Calculated properties

Within HSE12, SnAg7 in Fm-3m (remark: without LO-TO splitting) is found to have a highest phonon wavenumber at q = 0 (without LO–TO splitting) of 159 cm⁻¹.
Within v2-sregTM, PNO in I2_12_12_1 (-1% isotropic strain within the (010) plane) is found to have a calculated E_g of 5.3 eV.